First-principles data

According to r2SCAN meta-GGA, Ba2 Pb1 Se6 Si1 [C2] (remark: doubtful: the cell and its end members may not have kept one structure) has an enthalpy of mixing ΔH_mix from the C2/m end members BaSiSe3 and BaPbSe3 of 35.51 meV atom⁻¹.